Formula  Functional  Remark  Result
aluminum yttrium silicon oxide glass (Y/(Al+Y+Si) = 0.33, Si/(Al+Y+Si) = 0.32)  r2SCAN with HSE06's shift  a learned potential made the glass  computed Tauc-plot optical bandgap 6.19 eV; refractive index at a wavelength of 633 nm 1.736
amorphous Zn33Si30In29Hf8 oxide  r2SCAN  a learned potential made the glass  low-frequency dielectric constant 11.8
Se-Sb-As glass (36 at.% Sb and 9 at.% As, balance Se)  r2SCAN+rVV10  a learned potential made the glass  density 5.156 g/cc; Young's modulus 19.8 GPa; mean coordination number 2.56; mean bond length 2.624 angstrom; formation energy relative to the pure elements -0.148 eV/atom
Te-Ge-S glass (40 at.% Ge and 7 at.% S, balance Te)  r2SCAN  a learned potential made the glass  low-frequency dielectric constant 26.1
amorphous Hf42Ti31Al15Zr12 oxide  r2SCAN+rVV10  a learned potential made the glass  density 6.499 g/cc; Young's modulus 137 GPa; average cation coordination number 5.94; mean bond length 2.027 angstrom; formation energy relative to the pure elements -3.51 eV/atom
tin silicon aluminum oxide glass (Sn0.8Si0.12Al0.08O1.96)  r2SCAN  a learned potential made the glass  low-frequency dielectric constant 13.8
Te-Ge-Se-As glass (24 at.% Ge, 24 at.% Se and 10 at.% As, balance Te)  r2SCAN with HSE06's shift  a learned potential made the glass; this method failed a lab check: Tauc gap, between like materials  computed Tauc-plot optical bandgap 0.902 eV
titanium strontium zirconium oxide glass (Ti0.8Sr0.13Zr0.07O1.87)  r2SCAN with HSE06's shift  a learned potential made the glass  computed Tauc-plot optical bandgap 4.09 eV; refractive index at a wavelength of 633 nm 2.292
indium zinc germanium tin oxide glass (Zn/(In+Zn+Ge+Sn) = 0.3, Ge/(In+Zn+Ge+Sn) = 0.14, Sn/(In+Zn+Ge+Sn) = 0.13)  r2SCAN  a learned potential made the glass  low-frequency dielectric constant 13.6
glassy Co-Fe-Y (33 at.% Fe and 15 at.% Y, balance Co)  r2SCAN  a learned potential made the glass  density 7.314 g/cc; mean coordination number 12.3; mean bond length 2.697 angstrom; formation energy relative to the pure elements 0.0362 eV/atom
indium tin silicon oxide glass (Sn/(In+Sn+Si) = 0.35, Si/(In+Sn+Si) = 0.16)  r2SCAN+rVV10  a learned potential made the glass  density 5.991 g/cc; Young's modulus 105 GPa; average cation coordination number 5.46; mean bond length 2.060 angstrom; formation energy relative to the pure elements -1.96 eV/atom
amorphous Zn65In25Al10 oxide  r2SCAN  a learned potential made the glass  low-frequency dielectric constant 13.9